[DFT (PBE)] MgCdZnS3 (space group P3m1), +1.2% biaxial strain in the (0001) plane: volume = 23.4 Å³/atom
[HSE06 hybrid DFT] Mg3CdO4 (space group Pm-3m), +1% biaxial strain in the (110) plane: theoretical smallest direct gap = 4.565 eV
[HSE06@PBE] ZrHfS4 (space group P-3m1): theoretical smallest direct gap = 2.580 eV
[DFT (PBEsol)] Ir2Cu (space group I4/mcm), -1% biaxial strain in the (001) plane: density of states within about 0.2 eV of the Fermi level = 1.499 states/eV per atom, energy relative to the unstrained cell = 3.092 meV/atom, mean in-plane stress, positive in tension = -3.275 GPa
[DFT (PBEsol)] LuKS2 (space group R-3m): mean electron effective mass = 0.49 m_e
[PBE0] CdHgSeTe (space group P3m1), lattice fixed to that of HgZnSeTe: theoretical smallest direct gap = 1.271 eV
[DFT (PBE)] CoMgO2 (space group Cm), -0.5% isotropic strain within the (100) plane: longest distance from Co to its first shell of neighbours = 2.004 Å, strain normal to the (100) plane = 0.538 %
[MACE-MPA-0 (machine-learned potential)] CoSi (space group P63/mmc), NiAs-type input structure: formation energy = -0.35 eV/atom; vs measured: CoSi (P213): formation enthalpy = -100 kJ/mol, or -0.52 eV/atom (298 K)
[DFT (PBE)] Zr2MoN3 (space group P-3m1): formation energy = -1.20 eV/atom
[DFT-LDA] ZrCu (space group Cmcm) (remark: doubtful: it includes the strain energy of another functional's geometry): energy relative to the Cm structure = 5.08 meV/atom
[HSE06 hybrid DFT] cubic perovskite CdRbF3: theoretical band gap = 5.16 eV
[DFT-LDA] Mo3ReS6Se2 (space group P3m1) (remark: doubtful: it includes the strain energy of another functional's geometry): formation energy = -0.84 eV/atom
[r²SCAN+rVV10] Sn3Hf3N8 (space group R-3m), +2% isotropic strain within the (11-20) plane: theoretical band gap = 0.35 eV
[DFT-LDA] In2NSb (space group P3m1): density of states within about 0.2 eV of the Fermi level = 0.347 states/eV per atom
[DFT (PBEsol)] Ta2LuScO8 (space group P2), under uniaxial strain of -1.5% in the [001] direction: mean electron effective mass = 1.75 m_e
[DFT (PBE)] AlIn3N2Sb2 (space group Cmm2), under 3 GPa pressure: volume = 21.8 Å³/atom
[PBEsol+D3(BJ)] As4SeO (space group Pc), under 1 GPa pressure: theoretical band gap = 0.00 eV
[r2SCAN meta-GGA] In6NP3Sb2 (space group P3m1), -1.6% uniaxial strain along [1-100]: mean transverse strain = 0.510 %
[PET-OMat-S (machine-learned potential)] CaPbPt3O8 (space group R3m), -1.5% uniaxial strain along [11-20]: energy relative to the unstrained cell = 1.282 meV/atom, uniaxial stress, positive in tension = -1.957 GPa
[HSE06@PBE] ZnCd3Mg2Te6 (space group C222), under uniaxial strain of +1% in the [100] direction: theoretical smallest direct gap = 1.966 eV
[DFT (PBE)] PbCl2, freestanding sheet, both in-plane lattice constants changed by +4.5%: lowest optical phonon at the zone centre (negative if imaginary) = 53.49 cm⁻¹
[DFT (PBEsol)] Li4AlTaO6 (space group Amm2): lattice constant a = 3.965 Å, lattice constant b = 10.33 Å, lattice constant c = 6.177 Å, density = 4.356 g/cm³, mean distance to the nearest neighbour = 1.871 Å, shortest distance from Li to its first shell of neighbours = 1.919 Å
[DFT (PBE)] SnRuBa2O6 (space group P4/mmm), under uniaxial strain of +1% in the [100] direction: lattice constant c = 4.083 Å, density = 6.988 g/cm³, mean distance to the nearest neighbour = 2.215 Å, shortest distance from O to its first shell of neighbours = 2.041 Å, longest distance from O to its first shell of neighbours = 2.104 Å, mean transverse strain = -0.229 %
[PBE+D3(BJ)] VNb3Se4Te4 (space group P3m1), +2% isotropic strain within the (10-10) plane: net magnetic moment = 0.07 μB/atom
[SevenNet-0 (machine-learned potential)] SnHgSeTe (space group Ima2) (remark: without LO-TO splitting): highest zone-center phonon frequency = 149 cm-1
[rSCAN] SnWO5 (space group I4mm), at 1.5 GPa: theoretical smallest direct gap = 2.821 eV
[DFT (PBE)] Sb2CoFeO6 (space group R3): net magnetic moment = 0.50 μB/atom
[DFT (PBE)] Fe4SrKAs4 (space group C2/m) (remark: doubtful: it includes the strain energy of another functional's geometry): formation energy = -0.39 eV/atom
[r²SCAN+D3(BJ)] AlSb (space group Cmcm) (remark: doubtful: it includes the strain energy of another functional's geometry): energy relative to the zinc blende structure = 251.8 meV/atom
[r²SCAN+rVV10+SOC] Nb5B6 (space group Cmmm) (remark: doubtful: it includes the strain energy of another functional's geometry): formation energy = -0.86 eV/atom
[r2SCAN meta-GGA] Co4SrBa3O12 (space group Pm), ferromagnetic (001) planes stacked antiferromagnetically: density of states within about 0.4 eV of the Fermi level = 0.379 states/eV per atom, largest spin moment on one atom = 0.833 μB
[HSE06@PBE] PbAs2S4 (space group Pnma), under 6 GPa pressure: theoretical band gap = 0.98 eV